Computed values

LAK predicts that NiNb₂ [I4/mcm, tetragonal] has a DOS within ~0.2 eV of EF of 1.040 states/eV per atom.

SCAN gives ordered KNaSe₀.₅Te₀.₅ [P4mm, tetragonal] (remark: doubtful) a reciprocal of the direction-averaged inverse hole effective mass of 0.860 m_e.

rVV10 predicts that TiSn₂Te₆ [C2/m, monoclinic] has a bulk elastic modulus of 35 GPa.

DFT (LDA) gives RuNbWTa [F-43m, cubic] a DOS within ~0.2 eV of EF of 0.574 states/eV per atom, a Hill shear modulus of 123.3 GPa, a VRH-averaged elastic modulus E of 321.9 GPa, an elastic constant C11 of 481.9 GPa, an elastic constant C12 of 171.9 GPa and an elastic constant C44 of 105.8 GPa.